First-principles data

ZrTa8Nb2 [C2/m, No. 12], (001) slab, 14.3 Å slab
functional: PBEsol
specific surface energy: 2.8 J m-2

epsilon1-copper germanide, (100) slab, 4.2 Å slab
functional: WC
remark: doubtful: it includes the strain energy of another functional's geometry
specific surface energy: 1.2 J m-2

TaFeGe [P-62m], (10-10) surface, 5.4 Å film
functional: PBEsol
specific surface energy: 2.9 J m-2

Ti6C5 [C2/m, No. 12], (110) slab, 13.1 Å slab
functional: HSE06
remark: doubtful: it includes the strain energy of another functional's geometry
specific surface energy: 3.0 J m-2

GaAl2As3 [Cmc21, No. 36], (100) slab, 12.0 Å slab
functional: HSEsol
remark: doubtful: it includes the strain energy of another functional's geometry
specific surface energy: 0.8 J m-2

Cd2Zn3S5 [C2], (100) surface, 17.6 Å film
functional: r2SCAN+SOC
remark: doubtful: it includes the strain energy of another functional's geometry
specific surface energy: 0.9 J m-2

ZrSSe [Pnma, No. 62], (010) slab, 3.8 Å slab
functional: r2SCAN
specific surface energy: 0.5 J m-2

La3PtCu [C2/m], (010) surface, 8.1 Å film
functional: SG4
remark: doubtful: it includes the strain energy of another functional's geometry
specific surface energy: 1.1 J m-2

WTi2VC4 [C2/m], (010) surface, 6.0 Å film
functional: r2SCAN
specific surface energy: 3.3 J m-2

Fe3As [P63/mmc, No. 194], (0001) slab, 10.5 Å slab
functional: PBEsol
specific surface energy: 1.4 J m-2

Ru3RhPt2 [P3m1, No. 156], (11-20) slab, 8.1 Å slab
functional: HSE06
remark: doubtful: it includes the strain energy of another functional's geometry
specific surface energy: 3.0 J m-2

SnSi3C2Ge2 [P3m1, No. 156], (11-20) slab, 7.2 Å slab
functional: r2SCAN
specific surface energy: 0.9 J m-2

Mg4IrPdIn2 [P-6m2, No. 187], (11-20) slab, 4.6 Å slab
functional: r2SCAN
specific surface energy: 0.9 J m-2

NiPt [P3m1, No. 156], (11-20) slab, 5.3 Å slab
functional: PBEsol
specific surface energy: 2.4 J m-2

CaMgCu [P-62m], (10-10) surface, 19.5 Å film
functional: HSE06
remark: doubtful: it includes the strain energy of another functional's geometry
specific surface energy: 0.8 J m-2

LaIr2GeSi [I4mm, No. 107], (100) slab, 4.1 Å slab
functional: HISS
remark: doubtful: it includes the strain energy of another functional's geometry
specific surface energy: 1.9 J m-2

Ca2Zn3In [Cm], (010) surface, 9.1 Å film
functional: HSE06
remark: doubtful: it includes the strain energy of another functional's geometry
specific surface energy: 0.9 J m-2

GdCo2B2 [I4/mmm], (100) surface, 8.8 Å film
functional: PBEsol
specific surface energy: 2.9 J m-2

Ru2Co2NiSi10 [C2/m, No. 12], (100) slab, 9.1 Å slab
functional: HSE06
remark: doubtful: it includes the strain energy of another functional's geometry
specific surface energy: 2.0 J m-2

Zr2MoN3 [C2/m, No. 12], (100) slab, 5.7 Å slab
functional: PBEsol
specific surface energy: 2.4 J m-2

LaTeSe2O [P4/nmm], (100) surface, 6.2 Å film
functional: BEEF-vdW
remark: doubtful: it includes the strain energy of another functional's geometry
specific surface energy: 0.6 J m-2

RuNi4Al5 [C2/m, No. 12], (110) slab, 7.7 Å slab
functional: TM
remark: doubtful: it includes the strain energy of another functional's geometry
specific surface energy: 2.4 J m-2

CsLiTeCl6 [P312, No. 149], (11-20) slab, 9.9 Å slab
functional: LDA
remark: doubtful: it includes the strain energy of another functional's geometry
specific surface energy: 0.4 J m-2

In2GaP2As [Cm, No. 8], (010) slab, 6.1 Å slab
functional: PBEsol
specific surface energy: 0.7 J m-2